Simulation summary

formula, symmetry, method, volume [Å³ per atom]
AgSc2AsSe2, I-4m2, MS0, 28